Simulation summary

formula; functional; Hf-H bond length in the first product (bond formed by the reaction) [angstrom]; Hf–H Mayer bond order in the first product (new bond); charge on Hf in the first product from Hirshfeld population analysis [e]; new H–Cl bond length in the second product [angstrom]; MBO of the newly formed H–Cl bond in product 2
homogeneous gas-phase protolytic reaction between HfH₂Cl₂ and H₂ producing HfH₃Cl and HCl; ωB97X-D3(BJ); 1.85; 0.97; 0.72; 1.28; 0.99